Formula; Space group; Case; Theory; Result
Cd2SnPbGe2P2As2; No. 1; +1.6% (100) biaxial strain; GGA-PBEsol; lowest zone-center optical phonon frequency (negative if imaginary) 31.36 cm^-1
NbPd2; Immm; at 2 GPa; r²SCAN; "density of states within about 0.2 eV of the Fermi energy 0.582 states/eV per atom; average vF 5.787 10⁵ m/s"
Mg2HfTiAg8; No. 71; -; PET-OMAD-S (machine-learned potential); "modulus of rigidity (Hill average) 33.63 GPa; polycrystalline Young's modulus (Hill) 91.18 GPa; max. Γ phonon freq. (computed cell) 246.4 cm^-1; mixing enthalpy with respect to Cmmm MgTiAg4 and Cmmm MgHfAg4 0.601 meV atom⁻¹; ν_VRH 0.356; aggregate compressional wave velocity VP 4.043 km s⁻¹"
HgIn4As4Se; R3m; -; SevenNet-l3i5+D3(BJ) (machine-learned potential); "C44 16.28 GPa; ν_VRH 0.343; aggregate compressional wave velocity VP 3.579 km s⁻¹; speed of sound (shear waves, polycrystal) 1.750 km s⁻¹; Debye temperature from elastic constants 191.0 K"
GaAlN2; No. 166; -; GGA-PBEsol; mean atomic volume 8.9 Å³ per atom
Sc3In3GaN7; No. 160; -; HSE; effective mass of electrons 0.45 m₀
SrMgAgSn2; No. 119; [001] axis strained uniaxially by -1.5%; r²SCAN; lowest zone-center optical phonon frequency (negative if imaginary) 37.66 cm^-1
Cd2Si2PSbAs2; No. 5; -; DFT-LDA; mean atomic volume 23.8 Å³ per atom